Simulation summary

At the r²SCAN+rVV10 level, Lu4Zr3O12 (P-1) shows a V/N of 12.7 Å³ per atom.
According to r2SCAN, Ac2 Mn1 O4 (P42/ncm) has a V/N of 15.6 Å³ per atom.